First-principles data

Compound  Space group  Case  Functional  DOS near E<sub>F</sub> (about ±0.4 eV) [states/eV per atom]
molybdenum mononitride  #194  Sr substitutional on Mo (Sr<sub>Mo</sub>) (site 1 of 2), 1 in 16  AM05  0.405
HfRh4Zn2Ga  P4/mmm  -  r²SCAN  0.229